Calculated properties

We ran BEEF-vdW on Bi on the Se site (Bi_{Se}) (site 4 of 5) in Hf₄S₂Se₅Te in Pm (1 in 20) (remark: doubtful: it includes the strain energy of another functional's geometry) and found that its substitution energy is 2.85 eV.
We ran HSE06 hybrid DFT on As on the Se site (As_{Se}) (next to 2 Ti and 1 Zr) in a sheet of HfZrTi₂Se₈ (1 in 32) (remark: doubtful: it includes the strain energy of another functional's geometry) and found that its substitution energy is 2.09 eV.
When Sn on the In site (Sn_{In}) in Cd₂In₃AlO₈ in R3̄m (1 in 6) is calculated with PET-OMat-S (machine-learned potential), the substitution energy is 0.27 eV.
We ran MS0 on As on the S site (As_{S}) (site 1 of 2) in HgZnS₂ in Pna2₁ (1 in 16) (remark: doubtful: it includes the strain energy of another functional's geometry) and found that its substitution energy is 1.91 eV.
When Ga on the Co site (Ga_{Co}) (12-fold site) in Co₂Al₅ in P6₃/mmc (1 in 8) is calculated with AM05 (remark: doubtful: it includes the strain energy of another functional's geometry), the substitution energy is 2.49 eV.
We ran WC on P on the Se site (P_{Se}) in Zn₄SeTe₃ in P4̄3m (1 in 4) (remark: doubtful) and found that its substitution energy is 1.26 eV.
We ran rev-vdW-DF2 on Ag on the vanadium site (Ag_{V}) in L12 VIr₃ (1 in 8) (remark: doubtful: it includes the strain energy of another functional's geometry) and found that its substitution energy is 3.39 eV.
When H on the N site (H_{N}) (site 2 of 3) in Nb₄VN₅ in P6̄m2 (1 in 20) is calculated with r²SCAN-L (remark: doubtful: it includes the strain energy of another functional's geometry), the substitution energy is 4.52 eV.
We ran r2SCAN meta-GGA on Sb on the Te site (Sb_{Te}) in AgHg₂InTe₄ in I4̄2m (1 in 16) and found that its substitution energy is 1.00 eV.
We ran r2SCAN meta-GGA on Cl on the F site (Cl_{F}) in K₃SeO₄F in I4/mcm (1 in 4) and found that its substitution energy is 1.71 eV.
When Ni on the Co site (Ni_{Co}) (site 1 of 2) in MgCo₃O₆ in C2/m (1 in 9) is calculated with r²SCAN+rVV10, the substitution energy is 0.49 eV.
We ran DFT (PBEsol) on Lu on the Mg site (Lu_{Mg}) in rock-salt MgSe (1 in 27) (remark: doubtful) and found that its substitution energy is -0.55 eV.
When Ni on the Au site (Ni_{Au}) in Pd₂AuIn in P4/mmm (1 in 8) is calculated with DFT (PBEsol), the substitution energy is 0.69 eV.
We ran r²SCAN+rVV10 on I on the Te site (I_{Te}) (site 2 of 5) in Pt₄S₃Te₅ in P3m1 (1 in 20) and found that its substitution energy is 0.60 eV.
We ran r²SCAN+SOC on N on the Se site (N_{Se}) (3-fold site) in LaRh₆Se₈ in R3̄ (1 in 16) (remark: doubtful: it includes the strain energy of another functional's geometry) and found that its substitution energy is 1.65 eV.
We ran r²SCAN+SOC on C on the Ge site (C_{Ge}) (site 7 of 7) in SnSi₆Ge₇ in Cm (1 in 21) and found that its substitution energy is 1.43 eV.
When Pb on the Mg site (Pb_{Mg}) in CaMgP in I4/mmm (1 in 10) is calculated with r²SCAN+SOC (remark: doubtful: it includes the strain energy of another functional's geometry), the substitution energy is 1.50 eV.
When Al on the Pt site (Al_{Pt}) (next to 8 Pt and 4 Zn) in Pt₅Pd₂Zn in I4/mmm (1 in 25) is calculated with r2SCAN meta-GGA, the substitution energy is -2.30 eV.
When P on the Se site (P_{Se}) (site 1 of 3) in CdHgSeTe in P3m1 (1 in 9) is calculated with MACE-MPA-0 (machine-learned potential), the substitution energy is 1.07 eV.
We ran DFT (PBEsol) on Se on the Br site (Se_{Br}) (3-fold site) in Cs₃Li₂Br₅ in Cm (1 in 15) and found that its substitution energy is 2.78 eV.
When Pb on the As site (Pb_{As}) in skutterudite LaRu₄As₁₂ (1 in 24) is calculated with rev-vdW-DF2 (remark: doubtful: it includes the strain energy of another functional's geometry), the substitution energy is 1.71 eV.
When Pd on the Nb site (Pd_{Nb}) in Nb₃S₄ in P6₃/m (1 in 12) is calculated with MACE-MPA-0 (machine-learned potential), the substitution energy is 2.33 eV.
When Re on the W site (Re_{W}) (6-fold site) in HfW₂ in P6₃/mmc (1 in 24) is calculated with DFT (PBEsol), the substitution energy is -0.55 eV.
When Mg on the Sc site (Mg_{Sc}) (3-fold site) in Sc₂Ge₃S₃Te₃ in R3m (1 in 6) is calculated with MACE-MPA-0 (machine-learned potential) (remark: doubtful: it includes the strain energy of another functional's geometry), the substitution energy is 0.99 eV.